| Crystal | Space group | Theory | Remark | Energy relative to the composition-weighted average of Ba4Au3Zn and Ba4Cu3Zn in their Pmm2 forms [meV atom⁻¹] |
|---|---|---|---|---|
| monoclinic Ba4CuAu2Zn | Cm, no. 8 | AM05 | doubtful: it includes the strain energy of another functional's geometry | -0.699 |